[DFT (PBEsol)] KLiNaSb [R3m]: enthalpy of formation = -0.5 eV atom⁻¹
[r2SCAN-L] Al₃As₂Sb [P3m1] (remark: doubtful): average electron effective mass = 0.13 m₀